Mo2W2PdPt7 in Pmm2 was studied in BEEF-vdW, where its calculated bandgap energy equals 0.0 eV.